DFT results

Fe2NiSi (space group F-43m) | GGA-PBEsol | formation enthalpy -0.35 eV atom⁻¹